Computed values

Within DFT (r2SCAN), the Cl-H complex (off-center substitutional Cl at the Ru site, interstitial H) in hexagonal Ru [P63/mmc] (96-site supercell, 2.13 Å apart, sharing no host neighbours, Cl beside 3 Ru, H beside 3 Ru) is found to have a shortest H-Ru interatomic distance of 1.77 Å.